## CoTi [#221]
GGA-PBEsol results
computed band gap: 0.00 eV
experiment: band gap 0 eV (a metal, no gap)

## CsCrO2 [C2/m]
r²SCAN+U results
formation energy: -1.76 eV per atom

## BeMg₃Po₄ [#121]
HSEsol results
magnetic moment: 0.00 μB per atom

## TcCoO₃ [#1]
r²SCAN results
density: 6.44 g/cm³
energy above competing phases: 43 meV/atom
cohesive energy: 5.34 eV/atom

## BC₂N [#156]
r²SCAN results
magnetic moment: 0.00 μB per atom

## NaCuC2O4 [P-1]
HSE results
computed least direct gap: 3.79 eV
density: 2.41 g/cm³
energy above competing phases: 93 meV/atom

## HfNi₂Sb [#194]
r²SCAN results
volume: 15.6 Å³ per atom

## NiHgCs₂Br₆ [#225]
r²SCAN+rVV10 results
magnetic moment: 0.00 μB per atom

## Au3RhCl6 [C2/m]
r²SCAN+rVV10 results
volume: 21.9 Å³ per atom

## Cr₂SiO₆ [#136]
r²SCAN+U results
volume: 8.9 Å³ per atom

## WTaB₂ [#38]
r²SCAN results
shear modulus: 216 GPa
Young's modulus: 532 GPa

## Hg₂BaAg₂O₄ [#125]
GGA-PBE results
density: 7.88 g/cm³
energy above competing phases: 7 meV/atom
cohesive energy: 3.03 eV/atom